DFT results

When aqueous [In(HO2)2(H2O)4]⁺ (octahedral, singlet, ligand bound by 2 O, protonated at O ×2; ligand, in any protonation state: peroxide) is calculated with B3LYP-D4/C-PCM with 12 explicit outer waters (remark: a structure keeps a stray imaginary mode), the mean length of the bonds between In and ligand O is 2.133 Å, the average In–OH₂ bond length is 2.263 Å, the number of H-bonds donated to outer-shell waters is 10 and the number of HOH···solute hydrogen bonds from the outer waters is 6.
We ran B3LYP-D4/C-PCM with 12 explicit outer waters on aqueous [In(H3SiO4)(OH)(H2O)4]⁺ (octahedral, singlet, ligand bound by 1 O, protonated at O ×3; ligand, in any protonation state: silicate) and found that its mean length of the bonds between In and ligand O is 2.116 Å, its mean In–O(hydroxo) distance is 2.112 Å, its average In–OH₂ bond length is 2.253 Å, its number of H-bonds donated to outer-shell waters is 9 and its number of HOH···solute hydrogen bonds from the outer waters is 6.